Sr₂CaIn₂As₄ [C2/m] by DFT (PBEsol) -> lattice constant a 15.95 Å, lattice constant b 4.226 Å, lattice constant c 7.393 Å, density 5.205 g/cm³, mean distance to the nearest neighbour 2.793 Å, β of the conventional cell 107.5 °
(010)-oriented PbCd₂ZnSe₄ surface [Cm], 4.2 Å slab by DFT (LDA) -> electron affinity 3.3 eV
Hf2TiMoSi2 [P21/m], (010) surface, 10.5 Å film by DFT (r2SCAN) -> surface energy 2.6 J/m²
TaMo3Se4Te4 [Cm], neutral Te-on-Mo antisite (site 3 of 3), 24-atom cell by r2SCAN+rVV10 -> density of states within about 0.4 eV of the Fermi level 0.215 states/eV per atom